triclinic Cd$_3$Br$_4$Cl$_2$ (P-1), two-dimensional crystal, 1 monolayer; rev-vdW-DF2; cleavage energy 0.19 J/m²
rhombohedral In$_2$TeSe (R3m), two-dimensional crystal, number of layers: 2; PBE+D3(BJ); cleavage energy 0.34 J/m²
hexagonal BN (P-6m2), two-dimensional crystal, 1 monolayer; r2SCAN+rVV10; cleavage energy 0.36 J/m²
tungstenite (WS$_2$) (P6$_3$/mmc), two-dimensional crystal, number of layers: 4; LDA; cleavage energy 0.30 J/m²
monoclinic TiZrS$_6$ (Pm), two-dimensional crystal, number of layers: 2; PET-OMat-S+D3(BJ) (machine-learned potential); cleavage energy 0.42 J/m²
orthorhombic SnPbS$_2$ (Amm2), two-dimensional crystal, number of layers: 2; rVV10; cleavage energy 0.58 J/m²
Janus PtSSe (P3m1), two-dimensional crystal, number of layers: 5; PBE+D3(BJ); cleavage energy 0.76 J/m²
rhombohedral NbLaN$_2$Cl$_2$ (R3m), two-dimensional crystal, number of layers: 2; PBE+D3(BJ); cleavage energy 0.29 J/m²
Ni2SeTe (R3m), sheet, 1 layer; PBE+D3(BJ); cleavage energy 0.84 J/m²
monoclinic PtSnS$_2$Se$_2$ (C2/m), two-dimensional crystal, number of layers: 2; PBE+D3(BJ); cleavage energy 0.47 J/m²
1T-HfSe$_2$ (P-3m1), two-dimensional crystal, number of layers: 2; MACE-MPA-0+D3(BJ) (machine-learned potential); cleavage energy 0.48 J/m²
rhombohedral InB$_2$N$_3$ (R-3c), two-dimensional crystal, number of layers: 2; rev-vdW-DF2; cleavage energy 0.42 J/m²